DFT results

GeSi4H2Br (space group C2/m) | r²SCAN+rVV10 | mean atomic volume: 20 A^3/atom
Ba2PdO3 (space group Immm) | r2SCAN meta-GGA | G-modulus: 47 GPa | Young's modulus: 122 GPa
CoMn3Mo2N6 (space group R3m), neutral N vacancy, N-rich | r2SCAN meta-GGA | formation energy: 0.6 eV
Mg$_{8}$CdMo$_{15}$O$_{32}$ (space group Cm) | r²SCAN+U | mean atomic volume: 12 A^3/atom
KSr$_{7}$Bi$_{3}$Te$_{3}$ (space group R3), neutral missing tellurium atom, Te-rich | r²SCAN+rVV10 | formation energy: 4.6 eV
Nd12ScMg45 (space group R3m) | r2SCAN meta-GGA | formation energy per atom: -0.1 eV per atom
Gd$_{2}$Th$_{2}$UO$_{10}$ (space group Immm) | r2SCAN meta-GGA | mean atomic volume: 14 A^3/atom
Ni4B3 (space group Pnma), (101) surface, slab: large | RPBE | energy of nitrogen adsorption with the revised Perdew–Burke–Ernzerhof (RPBE) functional: -0.92 eV | energy of oxygen adsorption with the revised Perdew–Burke–Ernzerhof (RPBE) functional: -0.61 eV | DFT-RPBE ΔΔE_ads(N − O): -0.32 eV
Hg$_{5}$Cd$_{5}$Te$_{2}$S$_{8}$ (space group P2$_{1}$) | r²SCAN+rVV10 | G-modulus: 14 GPa | Young's modulus: 39 GPa
ZrIrSi (space group Pnma) | DFT (PBEsol) | formation energy per atom: -1.2 eV per atom
W$_{3}$C$_{2}$O$_{2}$(0001) surface (space group R-3m) | r2SCAN meta-GGA | vacuum work function: 7.2 eV
GdLu$_{2}$H$_{3}$O$_{3}$ (space group P-6) | HSE06 hybrid DFT (remark: the magnetic order is undecided) | highest magnetic moment on any atom: 6.85 Bohr magnetons | volume magnetization μ$_{0M}$: 0.00 T | ferromagnetic stabilization energy relative to the lowest competing magnetic order: -1 meV per magnetic atom
Hf (space group Amm2) | r2SCAN meta-GGA | formation energy per atom: 0.2 eV per atom
BTe (space group C2/m) | HSE06 hybrid DFT | mean atomic volume: 24 A^3/atom
LiBiO3 (space group R-3) | HSE06 hybrid DFT | mean atomic volume: 12 A^3/atom
Ca3Mn2O5 (space group R-3m) | HSE06 hybrid DFT | calculated smallest direct band-gap energy E$_{g}$,dir: 4.15 eV | mass density: 4.11 g/cm3 | signed distance to the hull of all other phases (positive above): 38 meV per atom